Calculated properties

1. GdAgSe₂ (space group I4₁md, #109), (100)-oriented surface, GdAgSe₂ termination above GdAgSe₂, from the bulk band edges: HSE ionization energy 4.43 eV
2. KTb2CuS4 (space group Cmcm), (001) surface, ending in half a plane of KCuS over S, from the bulk band edges: HSE (remark: 4f levels left out) ionization energy 5.30 eV
3. Hg₃ZrS₂Cl₆ (space group P2₁/c, #14), (001)-oriented surface, Hg termination above SCl, from the bulk band edges: r2SCAN+rVV10 ionization energy 7.22 eV
4. Ba(NH₃)(BH₄)₂ (space group Pnma, #62), (101)-oriented surface, 2 H termination above half a layer of H and H, from the bulk band edges: r²SCAN ionization energy 7.11 eV
5. double perovskite NaPr₂IrO₆, (010)-oriented surface, O termination above O, from the bulk band edges: r²SCAN (remark: 4f levels left out) ionization energy 4.65 eV
6. SrBiTaO₆ (space group P3̄1c, #163), (101̄0)-oriented surface, Bi (out of BiTa) termination above half a layer of O, half a layer of O, Ta (out of BiTa) and Sr₂O₄, from the bulk band edges: r²SCAN ionization energy 6.39 eV
7. Cd₂TeSe (space group P3m1, #156), (101̄2)-oriented surface, half a layer of Se termination above Cd, from the bulk band edges: r2SCAN+rVV10 ionization energy 6.20 eV
8. AlVSbO₆ (space group P4₂nm, #102), (100)-oriented surface, 3 O termination above AlVSb, from the bulk band edges: r2SCAN+U ionization energy 7.70 eV
9. LaMn2O5 (space group Pbam), (110) surface, ending in 2 O over Mn, La, 4 O, La, Mn, 2 O, Mn, 2 O, La and 4 O, from the bulk band edges: r2SCAN+U ionization energy 5.72 eV
10. Ga₂TeS₂ (space group I4₁md, #109), (110)-oriented surface, Ga termination above half a layer of S and Te, from the bulk band edges: r2SCAN+rVV10 ionization energy 5.82 eV
11. Cu₂C₃N₃H₅I₂ (space group P1̄, #2), (1̄11)-oriented surface, HI termination above H, from the bulk band edges: HSE ionization energy 5.66 eV
12. Sr₇CaPt₂O₁₂ (space group R32, #155), (022̄1)-oriented surface, O termination above Sr₂O (out of Sr₂O₂) and O, from the bulk band edges: HSE ionization energy 4.68 eV
13. Ba₂Cu(OH)₆ (space group P2₁/c, #14), (101̄)-oriented surface, H termination above O, from the bulk band edges: r²SCAN ionization energy 4.21 eV
14. Ba₃Ir(CN)₃ (space group P6₃/m, #176), (112̄0)-oriented surface, N (out of BaN) termination above Ba, N, C, Ba (out of BaN) and BaCN, from the bulk band edges: r²SCAN ionization energy 2.05 eV
15. hibonite (CaAl₁₂O₁₉), (101̄0)-oriented surface, Ca (out of CaAl₆O₂) termination above O, half a layer of O, Al₆O₂ (out of CaAl₆O₂) and 2 O, from the bulk band edges: r²SCAN ionization energy 6.69 eV
16. Ag₂GeO₃ (space group P2₁2₁2₁, #19), (011)-oriented surface, Ag termination above half a layer of Ag and O, from the bulk band edges: HSE ionization energy 5.35 eV
17. iridarsenite (IrAs₂) (space group P2₁/c, #14), (100)-oriented surface, As termination above Ir, from the bulk band edges: HSE ionization energy 5.45 eV
18. SrPdTeO₆ (space group P312, #149), (112̄0)-oriented surface, 2 O termination above O, from the bulk band edges: r²SCAN ionization energy 7.35 eV
19. Mg₃Fe₂O₇ (space group Cmc2₁, #36), (110)-oriented surface, O termination above Mg and O, from the bulk band edges: r2SCAN+U ionization energy 6.06 eV
20. pyrochlore Lu2Ti2O7 (space group Fd-3m), (100) surface, ending in half a plane of Lu2Ti2 over O, from the bulk band edges: HSE ionization energy 3.84 eV
21. C₅H₁₀CuO₆ (space group P2₁, #4), (101̄)-oriented surface, H (out of H₃O₄) termination above H₂O₄ (out of H₃O₄) and H, from the bulk band edges: HSE ionization energy 7.00 eV
22. La₆MoO₁₂ (space group R3̄, #148), (213̄1)-oriented surface, O termination above O and 2 O, from the bulk band edges: r²SCAN ionization energy 5.74 eV
23. Sr₅Bi₂O₂ (space group P4/mmm, #123), (001)-oriented surface, half a layer of Bi termination above 2 Sr, from the bulk band edges: HSE ionization energy 5.52 eV
24. MgCdSi2P4 (space group I-4), (001) surface, ending in half a plane of P over CdSi, from the bulk band edges: HSE ionization energy 6.25 eV